- Fe3 Sn1 (space group Pm-3n, No. 223): HSE06 (remark: doubtful: it includes the strain energy of another functional's geometry) E<sub>form</sub> 0.03 eV per atom
- Li1 Nb1 S3 (space group R-3, No. 148): SCAN+rVV10 E<sub>form</sub> -1.23 eV per atom
- Pb3Cd3SSe5 (space group P3m1): WC (remark: doubtful: it includes the strain energy of another functional's geometry) E<sub>form</sub> -0.42 eV per atom
- ordered Rb<sub>0.5</sub>Na<sub>2.5</sub>As (space group P3m1, No. 156): LDA E<sub>form</sub> -0.40 eV per atom
- Cu2 Fe1 Rh1 (space group P4/mmm, No. 123): PET-OMat-S (machine-learned potential) E<sub>form</sub> 0.04 eV per atom
- Co5 Fe3 Pd2 (space group P3m1, No. 156): AM05 (remark: doubtful: it includes the strain energy of another functional's geometry) E<sub>form</sub> 0.14 eV per atom
- Se8 Ta1 W3 (space group Pmm2, No. 25): r²SCAN+D3(BJ) E<sub>form</sub> -0.68 eV per atom
- Fe1 Ir2 Pd1 Ti2 Tl2 (space group P-4m2, No. 115): HSE06 E<sub>form</sub> -0.14 eV per atom
- Cu5 Rh1 (space group R32, No. 155): RPA@r²SCAN E<sub>form</sub> 0.01 eV per atom
- C<sub>20</sub>H<sub>16</sub>Cl<sub>4</sub>Cu<sub>4</sub>P<sub>4</sub> (space group P-1, No. 2): rVV10 E<sub>form</sub> -0.12 eV per atom
- Ba1 Ge1 Ir1 O6 (space group P312, No. 149): vdW-DF-C09 (remark: doubtful: it includes the strain energy of another functional's geometry) E<sub>form</sub> -1.71 eV per atom
- Hf2 S3 Se3 Zr1 (space group Cm, No. 8): MACE-MPA-0+D3(BJ) (machine-learned potential) E<sub>form</sub> -1.53 eV per atom